When cubic YScIrNi(110) (F-43m) (9.2 Å thick film) is calculated with HSE06, the average DOS within approximately ±0.2 eV of the Fermi level is 0.435 states/eV per atom. When NbPtAu (Cmcm) is calculated with PBEsol, the average DOS within approximately ±0.2 eV of the Fermi level is 0.579 states/eV per atom, the Voigt–Reuss–Hill shear modulus is 89.47 GPa, the VRH Young's modulus is 238.2 GPa, the Poisson's ratio (Voigt–Reuss–Hill average) is 0.331, the vL (polycrystal) is 4.613 km/s and the isotropic aggregate VS is 2.317 km/s.